According to r2SCAN+rVV10, the etch step (*O)3SiF + COF2(g) → (*O)2SiF2 + *OCOF (COF2 breaking the Si-O back bond) on α-cristobalite SiO2(101) with 4.9 F per nm² (1.63 nm² cell) (remark: this method missed its lab check on barriers) has an activation barrier (from the adsorbed state) of 1.88 eV, a transition-state energy (relative to the separated reactants) of 1.56 eV, a reverse barrier of 1.41 eV and an overall barrier (largest rise from any state to a later one) of 1.88 eV.
According to r2SCAN+rVV10, the ligand transfer F* + Hacac → acac* + HF, which hands acac to a top Al atom (originally bonded to 2 O and 2 F) on α-Al2O3(0001) slab with a fluorinated surface holding 10.2 F per nm² (simulation cell with a 1.37 nm² cross-section parallel to the surface) (remark: this method missed its lab check on barriers; the starting site has a lower form) has an activation barrier (from the adsorbed state) of 0.75 eV, a transition-state energy (relative to the separated reactants) of -1.15 eV and a reverse barrier (from the adsorbed products) of 0.59 eV.
According to ωB97M-V//r2SCAN+rVV10, the reaction O-H* + RuCpEt(CO)2 → O-RuEt(CO)2* + CpH (RuCpEt(CO)2 = dicarbonyl(cyclopentadienyl)(ethyl)ruthenium) on amorphous HfO2 with 6.7 OH per nm² (1.19 nm² cell) (remark: r2SCAN+rVV10 missed its lab check on barriers; a higher saddle may lie on the way; one patch of a glass that a learned potential made) has an activation barrier (from the adsorbed state) of 1.77 eV and a transition-state energy (relative to the separated reactants) of 0.67 eV.
At the HSE06-D3(BJ)//r2SCAN+rVV10 level, the reaction N-H* + Ru(cymene)(chd) → N-Ru(cymene)(chd·H)* (Ru(cymene)(chd) = (1,3-cyclohexadiene)(p-cymene)ruthenium) on NH2/NH3-terminated AlN(0001), with NH2 on 3/4 and NH3 on 1/4 of the topmost Al atoms (cell footprint 1.00 nm²) (remark: r2SCAN+rVV10 missed its lab check on barriers; a higher saddle may lie on the way; a lower path may exist; crowded by its periodic images; the polar slab has an unscreened field) shows an activation barrier (from the adsorbed state) of 2.36 eV and a transition-state energy (relative to the separated reactants) of 1.42 eV.
At the HSE06-D3(BJ)//r2SCAN+rVV10 level, the reaction SiCl2(g) + H* → SiHCl2* (insertion in a surface bond) at a surface C atom on H-covered 4H-SiC(000-1) (0.98 nm² cell) (remark: not checked against measurements) shows an activation barrier (from the adsorbed state) of 1.79 eV, a transition-state energy (relative to the separated reactants) of 1.26 eV, a reverse barrier of 3.51 eV and an overall barrier (largest rise from any state to a later one) of 1.79 eV.
According to RPBE//r2SCAN+rVV10, the reaction Mg(C5H5)2(g) + H* → MgC5H5* + C5H6(g) (exchange with a surface group; the molecule's C atom bonds to the surface group's H atom, and the rest of the molecule stays on the surface) at a surface P atom on H-covered In0.5Ga0.5P(001)-2×2 (one H on each dimer, 1.28 nm² cell) (remark: not checked against measurements; one random arrangement of the alloy) has an activation barrier (from the adsorbed state) of 0.61 eV, a transition-state energy (relative to the separated reactants) of 1.23 eV, a reverse barrier (from the adsorbed products) of 0.13 eV and an overall barrier (largest rise from any state to a later one, desorption included) of 1.23 eV.
At the rev-vdW-DF2//r2SCAN+rVV10 level, the reaction N-H* + EtI → N-C2H5* + HI (EtI = iodoethane) on NH2/NH-terminated amorphous Si3N4 (4.3 NH2/nm², 4.3 NH/nm²) (cell footprint 1.16 nm²) (remark: r2SCAN+rVV10 missed its lab check on barriers; its edge-sharing tetrahedra may be unusually reactive; one patch of a glass that a learned potential made; the slab has a lower form) shows an activation barrier (from the adsorbed state) of 1.17 eV and a transition-state energy (relative to the separated reactants) of 0.65 eV.
At the r2SCAN+rVV10 level, the etch step (*Ge)3GeH + HCl(g) → (*Ge)3GeCl + H2(g) (HCl replacing H) on hydrogen-terminated germanium (111) with one Ge-H bond per top-layer atom (computational cell spanning 1.25 nm² in the surface plane) (remark: this method missed its lab check on barriers) shows an activation barrier (from the adsorbed state) of 1.18 eV, a transition-state energy (relative to the separated reactants) of 1.04 eV, a reverse barrier (from the adsorbed products) of 1.81 eV and an overall barrier (largest rise from any state to a later one, desorption included) of 1.18 eV.